orthorhombic ordered In0.5Al0.5P0.5Sb0.5 (Pmc2_1, No. 26) was studied in hybrid DFT (HSE06), where its calculated energy gap equals 1.25 eV. rhombohedral PbSnSSe (R3m, No. 160) ((0001) biaxial strain, ε∥ = -3%, ε⊥ = 0) was studied in DFT (r2SCAN) (remark: doubtful), where its mean nearest-neighbour (NN) spacing equals 2.901 Å, its shortest center-to-vertex distance in the S coordination polyhedron equals 2.858 Å and its first-shell S bond distance (max.) equals 2.943 Å. Within DFT (r2SCAN), tetragonal Ti2Ni (I4/mmm, No. 139) is found to have a D_calc of 5.919 g/cc, a mean nearest-neighbour (NN) spacing of 2.605 Å, an a-axis lattice constant of 2.992 Å, a lattice parameter c of 9.680 Å and a mean Ni-site bond distance (CN = 12) of 2.734 Å. Within HSE06+D3, Sr2SCl2 (P-3m1) is found to have a D_calc of 3.112 g/cc, a mean nearest-neighbour (NN) spacing of 2.912 Å, an a-axis lattice constant of 4.367 Å, a lattice parameter c of 8.986 Å and a mean Sr-site bond distance (CN = 6) of 2.963 Å. Within MS0, tetragonal VRuTaO6 (P4_2nm, No. 102) is found to have a net magnetic moment μ of 0.11 Bohr magnetons per atom. Within DFT (PBEsol), monoclinic CsK2TlCl4 (P2/m, No. 10) ((001) biaxial strain, ε∥ = +2.4%, ε⊥ = 0) is found to have an E_strained − E_unstrained of 4.378 meV per atom and a half-trace of the in-plane stress tensor (compression negative) of 0.834 GPa. rhombohedral Pt3Cu2 (R-3m, No. 166) (pressure: 4 GPa) was studied in DFT (r2SCAN), where its a-axis lattice constant equals 2.703 Å, its lattice parameter c equals 32.55 Å, its D_calc equals 17.23 g/cc, its mean nearest-neighbour (NN) spacing equals 2.618 Å, its shortest center-to-vertex distance in the Cu coordination polyhedron equals 2.614 Å and its first-shell Cu bond distance (max.) equals 2.703 Å. Within r2SCAN+rVV10, tetragonal HfAg5 (P4/mmm, No. 123) is found to have a density of states N(E) averaged over approximately EF ± 0.4 eV of 0.486 states/eV per atom. orthorhombic ordered Mg0.5Zn0.5O (Cmmm, No. 65) (biaxially strained by +1% in the (001) plane) was studied in PBEsol on HSE06 bands + SOC, where its mean mobility of electrons over crystal directions at room temperature equals 273.2 cm2/V·s, its mean mobility of electrons parallel to the strained plane at room temperature equals 265.9 cm2/V·s and its out-of-plane component of the electron mobility μn under in-plane strain (300 K) equals 287.8 cm2/V·s. Within DFT (LDA), CdAt2 (R-3m) (at 1 GPa) is found to have a calculated energy gap of 1.06 eV. Within DFT (PBEsol), MgPb2Sn2Se5 (R3m) is found to have a volume of 26.0 A^3/atom. rhombohedral CuSnBiTe (R3m, No. 160) was studied in PET-MAD-S 1.6 (machine-learned potential), where its formation enthalpy equals -0.02 eV/atom.